DFT results

| Crystal | Symmetry | System | Method | Remark | Result |
|---|---|---|---|---|---|
| WC-type ZrTe | - | r2SCAN lattice parameters and atomic positions | HSE06 + Boltzmann transport with a constant relaxation time | the same calculation in r2SCAN missed its lab check on Hall coefficients for a constant mean free path; its Fermi surface is small, so slight doping could change this greatly; a component's sign depends on the scattering that is assumed | ordinary low-field Hall coefficient RH for B ∥ a at 295 K (negative for electrons) 384 ×10⁻¹⁰ m³/C; ordinary weak-field Hall coefficient at 295 K with the field along the c axis (negative for electron-like carriers) 212 ×10⁻¹⁰ m³/C; ordinary Hall coefficient R0 in the weak-field limit at 295 K, averaged over directions (negative for electron-like carriers) 327 ×10⁻¹⁰ m³/C |
| SrZn11 | I41/amd | r2SCAN structure | HSE06 + Boltzmann transport with a constant relaxation time | the same calculation in r2SCAN missed its lab check on Hall coefficients for a constant mean free path; the mean Hall coefficient's sign depends on the scattering that is assumed | ordinary low-field Hall coefficient RH for B ∥ a at 295 K (negative for electrons) -1.51 ×10⁻¹⁰ m³/C; ordinary weak-field Hall coefficient at 295 K with the field along the c axis (negative for electron-like carriers) -0.898 ×10⁻¹⁰ m³/C; ordinary Hall coefficient R0 in the weak-field limit at 295 K, averaged over directions (negative for electron-like carriers) -1.31 ×10⁻¹⁰ m³/C |
| Y2Ni12P7 | P-6 | r2SCAN structure | LAK + Boltzmann transport with a constant mean free path | the same calculation in r2SCAN missed its lab check; so anisotropic that a polycrystal's value can lie far from the mean | ordinary low-field Hall coefficient RH for B ∥ a at 295 K (negative for electrons) 2.45 ×10⁻¹⁰ m³/C; ordinary weak-field Hall coefficient at 295 K with the field along the c axis (negative for electron-like carriers) 10.4 ×10⁻¹⁰ m³/C; ordinary Hall coefficient R0 in the weak-field limit at 295 K, averaged over directions (negative for electron-like carriers) 5.09 ×10⁻¹⁰ m³/C |
| Mo₃Y₂Si₄ | #14 | r²SCAN meta-GGA geometry, axes labelled b, a, c from longest to shortest | r2SCAN + Boltzmann transport with a constant relaxation time | this method missed its lab check on Hall coefficients for a constant mean free path | ordinary Hall coefficient R0 in the weak-field limit at 295 K, averaged over directions (negative for electron-like carriers) -12.2 ×10⁻¹⁰ m³/C |
| CdPt₂Sr₂ | #71 | r2SCAN-optimized geometry with lattice parameters a < b < c | r2SCAN + Boltzmann transport with a constant mean free path | this method missed its lab check; a component's sign depends on the scattering that is assumed | ordinary low-field Hall coefficient RH for B ∥ a at 295 K (negative for electrons) -0.293 ×10⁻¹⁰ m³/C; weak-field ordinary Hall coefficient at 295 K with the magnetic field along the b axis -1.55 ×10⁻¹⁰ m³/C; ordinary weak-field Hall coefficient at 295 K with the field along the c axis (negative for electron-like carriers) -0.844 ×10⁻¹⁰ m³/C; ordinary Hall coefficient R0 in the weak-field limit at 295 K, averaged over directions (negative for electron-like carriers) -0.896 ×10⁻¹⁰ m³/C |
| Pt₃Hf₂ | #139 | r2SCAN lattice parameters and atomic positions | HSE06 + Boltzmann transport with a constant relaxation time | the same calculation in r2SCAN missed its lab check on Hall coefficients for a constant mean free path; the lattice has imaginary phonons at 295 K in one or more functionals; a component's sign depends on the scattering that is assumed | ordinary low-field Hall coefficient RH for B ∥ a at 295 K (negative for electrons) 0.762 ×10⁻¹⁰ m³/C; ordinary weak-field Hall coefficient at 295 K with the field along the c axis (negative for electron-like carriers) 0.208 ×10⁻¹⁰ m³/C; ordinary Hall coefficient R0 in the weak-field limit at 295 K, averaged over directions (negative for electron-like carriers) 0.578 ×10⁻¹⁰ m³/C |
| Ti2Rh | I4/mmm | - | PBEsol + Boltzmann transport with electron-phonon scattering | the same calculation in r2SCAN missed its lab check on Hall coefficients for a constant mean free path | ordinary low-field Hall coefficient RH for B ∥ a at 295 K (negative for electrons) -0.009 ×10⁻¹⁰ m³/C; ordinary weak-field Hall coefficient at 295 K with the field along the c axis (negative for electron-like carriers) 4.39 ×10⁻¹⁰ m³/C; ordinary Hall coefficient R0 in the weak-field limit at 295 K, averaged over directions (negative for electron-like carriers) 1.46 ×10⁻¹⁰ m³/C; phonon-limited Hall mobility at 295 K from direction-averaged transport coefficients 15 cm2/V·s |
| NiAs-type ScTe | - | - | r2SCAN + Boltzmann transport with electron-phonon scattering | this method missed its lab check on Hall coefficients for a constant mean free path; without dispersion, so weakly bound layers or chains may lie too far apart; so anisotropic that a polycrystal's value can lie far from the mean | ordinary low-field Hall coefficient RH for B ∥ a at 295 K (negative for electrons) -2.03 ×10⁻¹⁰ m³/C; ordinary weak-field Hall coefficient at 295 K with the field along the c axis (negative for electron-like carriers) 7.06 ×10⁻¹⁰ m³/C; ordinary Hall coefficient R0 in the weak-field limit at 295 K, averaged over directions (negative for electron-like carriers) 0.997 ×10⁻¹⁰ m³/C; phonon-limited Hall mobility at 295 K from direction-averaged transport coefficients 2.3 cm2/V·s |